Simulation summary

According to DFT-r2SCAN, PuZnPN [R-3m] has a states at Fermi level with spin-orbit coupling of 0.52 per eV per atom.

At the DFT-r2SCAN level, the rhodium palladium germanide RhPdGe [Pnma] shows an interband ε2 (0.5 eV) of 40, an interband ε2 (0.75 eV) of 48, an interband ε2 (1 eV) of 38, an interband ε2 (1.25 eV) of 27, an interband ε2 (1.5 eV) of 23 and an interband ε2 (2 eV) of 21.

At the DFT-r2SCAN level, Ra2Cd(PO4)(P2O7) [Imm2] shows an electron effective mass of 50.00 m_e.

According to DFT-r2SCAN, NaSi2BO6 [C2/c] has an electron mass (at 12° from c) of 0.51 m_e, an electron mass (along b) of 0.54 m_e and an electron mass (at 12° from the normal to the bc plane) of 0.58 m_e.

According to r2SCAN+rVV10, Ba2MnSe3 [Pnma] has a mean Bader basin volume (Ba) of 27.5 Å³, a mean Bader basin volume (Mn) of 14.8 Å³ and a mean Bader basin volume (Se) of 36.8 Å³.

At the DFT-r2SCAN level, Rb2SF6 [Fm-3m] shows an electron density of states mass of 4.2 m_e, an effective density of conduction states at 300 K of 2.2e+20 per cm³, a distance to the next conduction band of 0.36 eV, a hole mass of 7.3 m_e, a hole density of states mass of 20 m_e and an effective density of valence states at 300 K of 2.2e+21 per cm³.

According to DFT-r2SCAN, the calcium iridium germanide Ca3Ir4Ge4 [Immm] has a width of hyperbolic range of 0.14 eV and a mean interband ε2 from 800 to 2500 nm of 31.

According to DFT-r2SCAN, La5Ag4Zn [P4/mmm] has a plasma frequency of 4.07 eV, a rms Fermi velocity of 4.93 ×10⁵ m/s, a resistivity times mean free path of 15.8 ×10⁻¹⁶ Ω m², a lowest plasma frequency of 3.26 eV, a highest plasma frequency of 4.42 eV and a resistivity times mean free path along best axis of 13.7 ×10⁻¹⁶ Ω m².